Calculations on SrRuIrSi2 (I-4m2) with r²SCAN yield a density of electronic states at εF of 0.40 per eV per atom. With r²SCAN, we obtain for monoclinic calcium hafnium titanium arsenide (Ca2HfTiAs4) (P2/m) a density of electronic states at εF of 0.16 per eV per atom.